Computed values

the water-solvated [In(OH)3(H2O)3] complex (six-coordinate octahedral, total spin 0) was studied in B3LYP-D4/C-PCM with 12 explicit outer waters, where its In–O(H) bond length (avg.) equals 2.135 Å, its d_avg(In–OH₂) equals 2.292 Å, its average number of hydrogen bonds donated to outer-sphere water molecules equals 8.5 and its average number of H-bonds accepted from outer-shell waters equals 7.

[In(OH)4(H2O)]⁻ dissolved in water (trigonal bipyramid, spin singlet) was studied in B3LYP-D4/C-PCM with 12 explicit outer waters, where its In–O(H) bond length (avg.) equals 2.109 Å, its d_avg(In–OH₂) equals 2.388 Å, its average number of hydrogen bonds donated to outer-sphere water molecules equals 5 and its average number of H-bonds accepted from outer-shell waters equals 7.5.